Task: estimate the HSE06 hybrid DFT result for Ba on Ga's site in Ga3AlP4 (P-43m) (an ordered alloy) (remark: not checked against measurements).
Answer: trap level Et − Ev (0/+1) 0.33 eV, trap depth Ec − Et (0/+1) 1.96 eV, trap level Et − Ev (-1/0) 0.96 eV and trap depth Ec − Et (-1/0) 1.32 eV

Task: estimate the LAK with a full core hole on r²SCAN geometries result for an O atom (neighbours Ga at 1.83 Å (which has 4 O), Ga at 1.93 Å (4 O), Ga at 2.11 Å (5 O); 1.51 Å from the defect) at an O vacancy (charge +2; the missing O was bonded to 3 Ga; nearest metals Ga at 1.9 Å, Ga at 1.9 Å, Ga at 2.1 Å, Ga at 3.2 Å and Zn at 3.5 Å) in amorphous Ga-Zn mixed oxide with a molar Ga-to-Zn ratio of 2:1 (remark: such values missed their lab check; a learned potential made the glass; includes a lasting rearrangement of the glass).
Answer: shift in the O K-edge absorption threshold with respect to the same atom without the defect 0.11 eV and O K-edge XAS spectral centroid relative to that of the same atom in the absence of the defect -0.99 eV

Task: estimate the r²SCAN+rVV10 result for the band of the bend of CH bonded to two C and Ru (the 4th highest in wavenumber of 4 such; 6 modes per cell) at the reacting site before the step O-H* + O-Ru(C5H5)* → (O)2Ru* + CpH (earlier: RuCp2 binds at O-H and loses Cp as CpH) on amorphous SiO2 with 4.1 OH per nm² (1.5 nm² cell) (remark: not checked against measurements; one small patch, and a learned potential made the glass).
Answer: IIR per cell (E ⊥ surface) 4.3 km/mol

Q: What does r²SCAN on r²SCAN+rVV10 geometries give for an N atom (in C6H18N3Zr; bonded to 2 C and Zr, and to Ge of the surface) of the adsorbed product of the step Zr(NMe2)4 → Zr(NMe2)3* + NMe2* on clean Ge(100)-p(2×2) with buckled dimers (coverage 0.78 × 10¹⁴ cm⁻²) (remark: the product may have lower forms)?
A: The ground-state Bader charge of N is -1.32 e, the Bader charge on N in the core-hole state, including the charge of the hole is -1.24 e and the number of electrons gained by the adsorbate on core-hole formation from Bader analysis, which overestimates the charge transfer is 0.35.